Crystal, Space group, System, Method, Result, measured
GeSi2, P-3m1, "Bi substituting for Ge, under +1% of biaxial strain in the (0001) plane ({111} on the underlying cubic axes), 1 in 8", SevenNet-0 (machine-learned potential), ΔE_sub 1.16 eV, -
L12 LaTl3, -, -, SevenNet-0 (machine-learned potential), enthalpy of formation -0.37 eV/atom, "formation enthalpy = -43.27 kcal/mol (AuCu3 type, 298 K, DTA)"
ordered Ta0.5Nb0.5C, "P-6m2, no. 187", -, DFT-PBE, density of states N(E) averaged over approximately E_F ± 0.4 eV 0.435 states/eV per atom, -
Pb4SnS4Se, "I4mm, no. 107", -, PET-MAD-S 1.6 (machine-learned potential), lowest Γ-point phonon frequency excluding acoustic modes (imaginary reported as negative) -111.6 1/cm, -
AgCuCl2, "P3m1, no. 156", -, DFT-PBE, Debye temperature from elastic constants 138.8 K, -
PdTe2, -, "film, in (10-10) orientation,, about 11 Å thick, with I for the outermost Te", DFT-PBE, E_vac − E_F 5.15 eV, -
TiWAl6, "P4/mmm, no. 123", "point defect Mo_W, 1 in 4", DFT-r2SCAN, ΔE_sub -0.68 eV, -
ordered W0.25Mo0.75N, "P-3m1, no. 164", "point defect W_Mo^× (site 1 of 2), 32-atom cell", DFT (LDA), average outward displacement of the defect's nearest neighbors -0.012 angstrom; maximum displacement of a host atom from its unrelaxed position 0.013 angstrom, -
ordered Rb0.75Na0.25F, "Pm-3m, no. 221", -, AM05, m_e* 0.54 m0, -
Ti3CN2, C2/c, "(010) surface, 9.0 Å film", MACE-MPA-0 (machine-learned potential), γ_surf 3.15 J m⁻², -
LaNiBN, P4/nmm, "(100) surface, 7.5 Å film", DFT-PBE, mean NN distance 1.862 angstrom; height difference between the highest and lowest nuclei in the film 5.609 angstrom; shortest nearest-neighbor distance 1.384 angstrom, -
IrCoAl2, "P4/mmm, no. 123", -, DFT (LDA), density of states N(E) averaged over approximately E_F ± 0.4 eV 0.349 states/eV per atom; maximum atom-resolved spin moment 0.001 μ_B, -